With a test of r2SCAN's magnetic order (no splitting calculated), we obtain for tetragonal SrCoN (space group I4/mmm, tetragonal) (remark: not an altermagnet) a mean altermagnetic spin-splitting energy calculated with the HSE06 hybrid functional of 0.000 eV.

Calculations on CuSO4 (space group Pnma) with hybrid DFT (HSE06) yield a mean altermagnetic spin-splitting energy calculated with the HSE06 hybrid functional of 0.023 eV.

With hybrid DFT (HSE06), we obtain for CoFeVO5 (space group C2/c) a mean altermagnetic spin-splitting energy calculated with the HSE06 hybrid functional of 0.100 eV.

With a study of an altermagnet's splitting in HSE06 (with r2SCAN+U's k-mesh correction), we obtain for tetragonal DyV2O4 (space group I41md, tetragonal) (remark: from a coarse k-mesh) a mean altermagnetic spin-splitting energy calculated with the HSE06 hybrid functional of 0.104 eV.

Calculations on orthorhombic LiTi2O4 (space group Imma, orthorhombic) with a test of r2SCAN+U's magnetic order (no splitting calculated) (remark: not an altermagnet) yield a mean altermagnetic spin-splitting energy calculated with the HSE06 hybrid functional of 0.000 eV.

Calculations on rhombohedral GaVO3 (space group R3c, rhombohedral) with a test of r2SCAN+U's magnetic order (no splitting calculated) (remark: not an altermagnet) yield a mean altermagnetic spin-splitting energy calculated with the HSE06 hybrid functional of 0.000 eV.

Calculations on monoclinic Y11Ta5O28 (space group C2/m, monoclinic) with a test of r2SCAN's magnetic order (no splitting calculated) (remark: not an altermagnet) yield a mean altermagnetic spin-splitting energy calculated with the HSE06 hybrid functional of 0.000 eV.

Calculations on monoclinic V3O4 (space group P2/c, monoclinic) with a test of r2SCAN+U's magnetic order (no splitting calculated) (remark: not an altermagnet) yield a mean altermagnetic spin-splitting energy calculated with the HSE06 hybrid functional of 0.000 eV.

Calculations on tetragonal Ba2Mn2OSe2F2 (space group I4/mmm, tetragonal) with a test of r2SCAN's magnetic order (no splitting calculated) yield a mean altermagnetic spin-splitting energy calculated with the HSE06 hybrid functional of 0.000 eV.

Calculations on tetragonal Mn2HSBr (space group I4mm, tetragonal) with a test of r2SCAN+rVV10's magnetic order (no splitting calculated) (remark: not an altermagnet, but too close in energy to one to be ranked) yield a mean altermagnetic spin-splitting energy calculated with the HSE06 hybrid functional of 0.000 eV.

Calculations on monoclinic Sr2N3H (space group Cc, monoclinic) with hybrid DFT (HSE06) yield a mean altermagnetic spin-splitting energy calculated with the HSE06 hybrid functional of 0.025 eV.

Calculations on orthorhombic CuO (space group Pbcm, orthorhombic) with hybrid DFT (HSE06) yield a mean altermagnetic spin-splitting energy calculated with the HSE06 hybrid functional of 0.018 eV.

Calculations on orthorhombic InVO3 (space group Pnma, orthorhombic) with hybrid DFT (HSE06) yield a mean altermagnetic spin-splitting energy calculated with the HSE06 hybrid functional of 0.009 eV.

With a test of r2SCAN+U's magnetic order (no splitting calculated), we obtain for monoclinic CuMnO2 (space group C2/c, monoclinic) (remark: not an altermagnet) a mean altermagnetic spin-splitting energy calculated with the HSE06 hybrid functional of 0.000 eV.

With a study of an altermagnet's splitting in HSE06 (with r2SCAN's k-mesh correction), we obtain for Mn4SiO10 (space group P-421m) (remark: from a coarse k-mesh) a mean altermagnetic spin-splitting energy calculated with the HSE06 hybrid functional of 0.027 eV.

Calculations on monoclinic Cu3O4 (space group P21/c, monoclinic) with a test of r2SCAN's magnetic order (no splitting calculated) yield a mean altermagnetic spin-splitting energy calculated with the HSE06 hybrid functional of 0.000 eV.

With a test of r2SCAN's magnetic order (no splitting calculated), we obtain for calcite-type YbBO3 (remark: not an altermagnet, but too close in energy to one to be ranked) a mean altermagnetic spin-splitting energy calculated with the HSE06 hybrid functional of 0.000 eV.

Calculations on monoclinic KMnMoO4F (space group C2/c, monoclinic) with hybrid DFT (HSE06) yield a mean altermagnetic spin-splitting energy calculated with the HSE06 hybrid functional of 0.074 eV.

With hybrid DFT (HSE06), we obtain for ScOsO4 (space group I41md) a mean altermagnetic spin-splitting energy calculated with the HSE06 hybrid functional of 0.166 eV.

With hybrid DFT (HSE06), we obtain for monoclinic SrCa2LaNiFeNb2O12 (space group Cc, monoclinic) a mean altermagnetic spin-splitting energy calculated with the HSE06 hybrid functional of 0.062 eV.

Calculations on monoclinic PbBiFeMoO6F (space group Cc, monoclinic) with hybrid DFT (HSE06) yield a mean altermagnetic spin-splitting energy calculated with the HSE06 hybrid functional of 0.060 eV.

With hybrid DFT (HSE06), we obtain for RuXeF7 (space group P21/c) (remark: from a coarse k-mesh) a mean altermagnetic spin-splitting energy calculated with the HSE06 hybrid functional of 0.002 eV.

With a test of r2SCAN+U's magnetic order (no splitting calculated), we obtain for LaCuO3 (space group Pm-3m) (remark: not an altermagnet) a mean altermagnetic spin-splitting energy calculated with the HSE06 hybrid functional of 0.000 eV.

With a test of r2SCAN's magnetic order (no splitting calculated), we obtain for triclinic SrPrEuNbO6 (space group P-1, triclinic) (remark: not an altermagnet) a mean altermagnetic spin-splitting energy calculated with the HSE06 hybrid functional of 0.000 eV.